Compound & Space group & System & Method & Remark & Result \\
\hline
amorphous Ga2O3 & - & 14 O atoms (those within 4 Å of the defect) at an O vacancy holding one H (charge -1; as H on metal; the missing O was bonded to 3 Ga; nearest metals Ga at 1.9 Å, Ga at 2.0 Å, Ga at 2.2 Å, Ga at 3.0 Å and Ga at 3.2 Å) & DFT (r2SCAN) & not checked against measurements; a learned potential made the glass; metals trap two of the electrons; without the cell's charged background, about 0.2 eV higher per unit of positive charge & initial-state ⟨E$_B$(defect) − E$_B$(no defect)⟩ for the O 1s level of the same atoms 0.10 eV \\
amorphous indium-gallium oxide (1:5 In:Ga) & - & O atom (bonded to 1 In and 2 Ga; 3.54 Å from the defect) at interstitial H (charge -1; as a hydroxyl; nearest metals Ga at 2.5 Å, Ga at 2.6 Å, Ga at 2.8 Å, Ga at 3.0 Å and Ga at 3.2 Å) & LAK on r2SCAN geometries & such values missed their lab check; a learned potential made the glass; metals trap two of the electrons, and in HSE06 such forms are almost never as stable as charge +1; includes a lasting rearrangement of the glass & ¹⁷O NMR quadrupolar coupling parameter C_Q 5.57 MHz \\
amorphous gallium-zinc oxide (2:1 Ga:Zn) & - & Zn atom (bonded to 4 O at 1.87 to 2.14 Å), pristine structure from quench run 4 & DFT (r2SCAN) & such values missed their lab check; a learned potential made the glass & ⁶⁷Zn quadrupolar coupling constant C_Q 30.2 MHz; electric field gradient asymmetry parameter 0.54 \\
3C-SiC & F$\bar{4}$3m & Cr$_{\mathrm{Si}}$ center, 3C polytype, charge +1, spin 1/2, about D2d symmetry, nucleus: Cr with 4 C at 1.89 to 1.90 Å, part of the defect and with the most spin & PBEsol on HSE06 geometries & transition-metal guests' couplings missed their lab check; the orbital term is left out, and may be large & isotropic ⁵³Cr hyperfine coupling constant 18.4 MHz; axial part (A∥ − A$_{iso}$)/2 of the ⁵³Cr hyperfine tensor 19.9 MHz \\
reaction Si2H6* → 2 SiH3* on Si-terminated tetragonal MoSi2(112) precovered with 4.0 N(CH3)2 per nm² & - & cell cross-section 1.24 nm^2 & RPBE//rev-vdW-DF2 & the barrier may be too high, as the path starts above the reactants' lowest state & apparent activation barrier, referenced to the gas-phase reactant 2.74 eV; transition-state energy relative to that on the clean surface, both referenced to the gas phase 1.79 eV \\
amorphous SiO$_2$ with 1.4 free OH per nm² & - & ligand transfer O* + BBr3 → O-BBr2* + Br*, which hands Br to a top Si atom (originally bonded to 4 O), 1.45 nm^2 surface supercell & transition-state theory on rev-vdW-DF2//r2SCAN+rVV10 & not checked against measurements; one patch of a glass that a learned potential made; the site is in a strained three-membered ring; the surface is metastable, as it has a lower form & base-10 logarithm of the forward rate per unoccupied site in s⁻¹, from the gas at 1 Torr, 150 °C 1.7; base-10 logarithm of the forward rate per unoccupied site in s⁻¹, from the gas at 1 Torr, 250 °C 1.5; base-10 logarithm of the forward rate per unoccupied site in s⁻¹, from the gas at 1 Torr, 350 °C 1.5; common logarithm of the elementary-step rate constant in s⁻¹ at 150 °C, referenced to the adsorbed state 9.3; common logarithm of the elementary-step rate constant in s⁻¹ at 250 °C, referenced to the adsorbed state 9.9; common logarithm of the elementary-step rate constant in s⁻¹ at 350 °C, referenced to the adsorbed state 10.3 \\
NH$_2$/NH-terminated β-Si$_3$N$_4$(0001) (6.0 NH$_2$ nm⁻², 6.0 NH nm⁻²) & - & band of the symmetric N-H stretch of NH2 bonded to Hf (the higher in wavenumber of 2 such; one mode per cell) at the reacting site after the step N-HfCl2(NH2)* + NH3 → N-HfCl(NH2)2* + HCl (earlier: HfCl4 binds at N-H and loses Cl as HCl, then NH3 replaces the grafted group's Cl with NH2, releasing HCl), supercell cross-section 1.5 nm² & r2SCAN+rVV10 & not checked against measurements; the product may have lower forms & absolute IR intensity A per cell (E-field perpendicular to the surface) 1.8 km/mol \\
a-InGaZnO (In:Ga:Zn = 3:2:1) & - & O atom (bonded to 1 In and 2 Ga; 2.79 Å from the defect) at interstitial H (charge -1; as H on metal; nearest metals Ga at 1.6 Å, Zn at 1.8 Å, Ga at 2.9 Å, Ga at 3.2 Å and In at 3.4 Å) & DFT (r2SCAN) & not checked against measurements; a learned potential made the glass; usually not the lowest form at this charge; without the cell's charged background, about 0.2 eV higher per unit of positive charge; with the core hole its sign may differ & initial-state O 1s binding energy relative to the average for oxygen in the defect-free film 0.29 eV; O 1s binding energy shift in the initial-state approximation, relative to the same atom without the defect -0.24 eV \\
a-InGaZnO (In:Ga:Zn = 2:1:2) & - & In atom (bonded to 6 O; 3.45 Å from the defect) at an O vacancy with one H 2.9 Å away (charge -1; as H on metal; the missing O was bonded to 2 Ga and 1 Zn; the metals nearest to the vacant site are In at 2.1 Å, In at 2.1 Å, Zn at 2.2 Å, Zn at 3.3 Å and Ga at 3.4 Å) & LAK on r2SCAN geometries & such values missed their lab check, which had only other elements; a learned potential made the glass; it may ionize in a larger cell; metals trap two of the electrons, and in HSE06 such forms are almost never as stable as charge +1; includes a lasting rearrangement of the glass & QCC C_Q for In-115 65 MHz \\
the gas-phase protolysis SiCl4 + HBr → SiBrCl3 + HCl & - & - & r2SCAN-D4//ωB97X-D3(BJ) & the same calculation in ωB97M-V missed its lab check on activation energies & activation enthalpy at 298 K relative to the separated reactants on the singlet surface 153.0 kJ mol⁻¹ \\
clean GaAs(110) & - & reaction Zn(CH3)2(g) → ZnCH3* + CH3* (dissociative adsorption; ZnCH3 goes to the As atom and CH3 to the Ga atom) at two top atoms that face each other across a trough (bare Ga and bare As), 1.35 nm² cell & HSE06-D3(BJ)//r2SCAN+rVV10 & r2SCAN+rVV10 missed its lab check on barriers & energy barrier measured from the adsorbed state 0.03 eV; relative energy of the transition state (zero = separated reactants) -0.79 eV; energy barrier of the reverse step 0.26 eV; overall reaction barrier, maximum energy rise from any state to a subsequent state 0.03 eV \\
reaction Ti(N(CH3)2)2Cl2* → Ti(N(CH3)2)Cl2* + N(CH3)2* on Si-terminated C54-TiSi2(111) precovered with 3.7 N(CH3)2 per nm² & - & cell cross-section 1.36 nm^2 & rev-vdW-DF2 & this method missed its lab check on clean surfaces' barriers; the barrier may be too high, as the path starts above the reactants' lowest state; the layer rearranges into a higher form than its reference, and a lower one may exist & barrier height from the adsorbed reactant to the transition state 2.48 eV; apparent activation barrier, referenced to the gas-phase reactant 2.00 eV \\
hydroxylated monoclinic ZrO2(001), with 7.5 bridging OH per nm² & - & band of the symmetric C-H stretch of CH3 bonded to Si (3 modes per cell) at the reacting site after the step O-H* + SiMe3(NMe2) → O-SiMe3* + HNMe2, 1.1 nm² cell & DFT (PBEsol) & not checked against measurements; the product may have lower forms & absolute IR intensity A per cell (E-field perpendicular to the surface) 1.2 km/mol \\
amorphous Ga-Zn oxide (Ga:Zn = 1:2) & - & Zn atom (bonded to 5 O; 3.62 Å from the defect) at an O vacancy holding one H (charge -1; as H on metal; the missing O was bonded to 1 Ga and 3 Zn; nearest metals Ga at 1.7 Å, Zn at 1.9 Å, Zn at 2.1 Å, Zn at 2.3 Å and Ga at 3.5 Å) & LAK on r2SCAN geometries & such values missed their lab check; a learned potential made the glass; metals trap two of the electrons, and in HSE06 such forms are almost never as stable as charge +1 & ⁶⁷Zn quadrupolar coupling constant C_Q -12.3 MHz \\
CHCC* dissociation to CCC* + H* on the RuAl(110) surface exposing both Al and Ru & - & - & harmonic transition-state theory on rev-vdW-DF2 & this method missed its lab check on barriers & base-10 logarithm of the forward reaction rate constant in s⁻¹ at 200 °C 4.9; base-10 logarithm of the forward reaction rate constant in s⁻¹ at 300 °C 6.4; base-10 logarithm of the forward reaction rate constant in s⁻¹ at 400 °C 7.4; log10 k$_b$ (s⁻¹ per site, unit coverages) at 300 °C 6.9 \\
Mn_3 on Ru(0001) with every fcc hollow filled by H & - & adsorption only, no surface reaction & RPBE & the same calculation in r2SCAN+rVV10 missed its lab check; rests on an intact structure that is metastable against reacting with the surface & energy change on going from the flat-lying to the heaped or upright form 1.06 eV \\
the reaction H2O2* → 2 OH* on Ir(111) precovered with 7.8 CO per nm² & - & 1.03 nm² cell & harmonic transition-state theory on RPBE//rev-vdW-DF2 & the layer rearranges into a higher form than its reference, and a lower one may exist; the reactant is unbound in this method, so this means little & base-10 logarithm of the forward reaction rate constant in s⁻¹ at 200 °C 10.9; base-10 logarithm of the forward reaction rate constant in s⁻¹ at 300 °C 11.2; base-10 logarithm of the forward reaction rate constant in s⁻¹ at 400 °C 11.4 \\
tetragonal SrTiO$_3$ & - & Ir$_{\mathrm{Ti}}$ center, charge 0, spin 1/2, about C1 symmetry, nucleus: Sr with 12 O at 2.65 to 2.87 Å, 3.38 Å from the atom with the most spin & hybrid DFT (HSE06) & some of the distortion may be the host's own; the isotropic part lacks core polarization & isotropic ⁸⁷Sr hyperfine coupling constant -0.33 MHz; axial part (A∥ − A$_{iso}$)/2 of the ⁸⁷Sr hyperfine interaction -0.14 MHz \\
reaction of NbClF$_4$ with HCl to form NbCl$_2$F$_3$ and HF in the gas phase & - & - & transition-state theory with Eckart tunneling on PW6B95-D3(BJ)//ωB97X-D3(BJ) & the same calculation in ωB97M-V missed its lab check on rates & log10 of the bimolecular rate constant in cm³/(molecule·s) at 100 °C (high-pressure limit) -17.9; log10 of the bimolecular rate constant in cm³/(molecule·s) at 200 °C (high-pressure limit) -16.9; log10 of the bimolecular rate constant in cm³/(molecule·s) at 300 °C (high-pressure limit) -16.3; log10 of the bimolecular rate constant in cm³/(molecule·s) at 400 °C (high-pressure limit) -15.8 \\
hafnon (HfSiO$_4$) & - & Cu$_{\mathrm{Hf}}$ center & hybrid DFT (HSE06) & - & d$_{NN}$(Cu–O) at q = +1 1.91 Å; displacement of Cu from the lattice site in charge state +1 0.45 Å; d$_{NN}$(Cu–O) at q = -1 1.99 Å; displacement of Cu from the lattice site in charge state -1 0.40 Å; d$_{NN}$(Cu–O) at q = -2 2.06 Å; displacement of Cu from the lattice site in charge state -2 0.07 Å \\
shorted FeCAP made of (001)-oriented Pca21 HfO$_2$ and Mo(110) electrodes & - & 8 cation planes thick, bcc Mo strained to fit the film, abrupt single-domain model, polarization counted from cubic fluorite, with 1/2 O removed for each outermost cation at its top interface, polarized away from the top interface & RPBE on r2SCAN+rVV10 geometries & not checked against measurements & change in the top electron barrier on going from the stoichiometric to the off-stoichiometric interface -0.22 eV \\
alpha-quartz GeO$_2$ & - & V$_{\mathrm{Ge}}$-P$_{\mathrm{Ge}}$, charge -1, C1 symmetry, atom: the defect's O, with 1 O and 1 Ge as neighbours & DFT (r2SCAN) & further local modes may be missing & highest single-atom vibrational wavenumber with all other atoms frozen 685 cm⁻¹; second-highest vibrational wavenumber from the single-atom partial Hessian (all other atoms frozen) 547 cm⁻¹; Einstein wavenumber along the softest principal axis (all other atoms fixed) 180 cm⁻¹ \\
silicon diffusing along a symmetric Σ3 (112)[1$\bar{1}$0] tilt grain boundary in BCC molybdenum & - & - & DFT (r2SCAN) & this method missed its lab check & segregation energy relative to the most stable site in bulk Mo (negative = favourable) -0.19 eV \\
hydroxylated bixbyite Y$_2$O$_3$(111) with 3.1×10¹⁴ cm⁻² bridging OH groups & - & reaction O-H* + Y(MeCp)3 → O-Y(MeCp)2* + MeCpH (first ligand exchange), periodic surface cell, 1.94 nm² & transition-state theory on rev-vdW-DF2//r2SCAN+rVV10 & r2SCAN+rVV10 missed its lab check on barriers; a higher saddle may lie on the way; the products lie above the transition state & log k (base 10, s⁻¹) referenced to the adsorbed state, T = 100 °C 2.1; log k (base 10, s⁻¹) referenced to the adsorbed state, T = 200 °C 4.4; log k (base 10, s⁻¹) referenced to the adsorbed state, T = 300 °C 5.9; log k (base 10, s⁻¹) referenced to the adsorbed state, T = 400 °C 7.0 \\
amorphous In-Ga-Zn oxide (In:Ga:Zn = 1:4:1) & - & In atom (bonded to 4 O at 2.00 to 2.09 Å), defect-free, quenched sample 6 & HSE06 on r2SCAN geometries & such values missed their lab check, which had only other elements; a learned potential made the glass & QCC C_Q for In-115 198 MHz \\
ruthenocene on a clean rhenium (0001) surface & - & associative (non-dissociative) adsorption at 0.95 nm⁻² & vdW-DF2 & partly dissociated, with a bond stretched by over 18%; at best metastable, as a reacted form is lower in r2SCAN+rVV10 & shortest bond from adsorbate Ru to surface Re 2.61 Å \\
the gas-phase dissociative electron attachment e⁻ + TeH(NHtBu) → TeH + NHtBu⁻ & - & - & B2GP-PLYP-D3(BJ)//ωB97X-D3(BJ) & not checked against measurements & thermodynamic threshold energy at 0 K 1.22 eV \\
ScF3(100) at its fivefold site & - & reaction Sc(CF3COO)2* + F* + CF3COOH(g) → Sc(CF3COO)3* + HF(g) at a top Sc atom (originally bonded to 5 F), 1.62 nm² cell & r2SCAN+rVV10 & not checked against measurements; a state may be metastable; includes a rearrangement of the surface & ligand-uptake reaction energy -0.15 eV \\
amorphous indium-gallium oxide (1:2 In:Ga) & - & O atom (neighbours Ga at 1.87 Å (which has 4 O), Ga at 1.88 Å (4 O), Ga at 1.91 Å (4 O)), pristine structure from quench run 5 & r2SCAN ΔSCF & not checked against measurements; a learned potential made the glass & core-electron binding energy shift ΔCEBE of O 1s from the O mean in the defect-free film 0.63 eV \\
a Si dangling bond (backed by three O) near the interface of SiO2 on Si(001) & - & 3.1 Å into the amorphous SiO2 from interface 1, total charge 0, reaction: Si• + HF → Si-F + H & r2SCAN+rVV10 & one path at one site in one model; the products have a lower arrangement; not checked against measurements & energy change from the isolated neutral dangling bond and gaseous HF to the final state -1.32 eV \\
gaseous GaMe2(StBu) & - & name: (tert-butanethiolato)dimethylgallium & G0W0@ωB97X-D3(BJ)//ωB97X-D3(BJ) & not checked against measurements & ionisation energy of occupied level 14, counted from the highest, degenerate levels grouped 25.6 eV; ionisation energy of occupied level 15, counted from the highest, degenerate levels grouped 25.8 eV \\
Si$_{0.25}$Ge$_{0.75}$(001)(2×1) with chemisorbed H on all spectator sites & - & band of the symmetric B-H stretch of BH2 bonded to two Si (one mode per cell) at the reacting site after the step B2H6(g) → BH3* + BH3(g) (at the two atoms of one dimer (bare Si and bare Si)), supercell cross-section 2.5 nm² & DFT (PBEsol) & not checked against measurements; the product may have lower forms & absolute IR intensity A per cell (E-field perpendicular to the surface) 16 km/mol \\